Simulation summary

Within PET-MAD-S 1.6 (machine-learned potential), TaNbP2 (tantalum niobium phosphide) in Cm, monoclinic is found to have a G_Hill of 93.30 GPa and a modulus of elasticity (Hill average) of 236.6 GPa.
Within PET-OMat-S (machine-learned potential), Sb3Ga2PAs4 in R3m, rhombohedral (remark: doubtful: the cells may differ in a second way, such as a distortion that only some of them made, so their differences needn't come from the stated change) is found to have a G_Hill of 22.98 GPa, a modulus of elasticity (Hill average) of 58.80 GPa, a C11 of 97.52 GPa, a C12 of 32.12 GPa, a C13 of 27.87 GPa and a C33 of 50.70 GPa.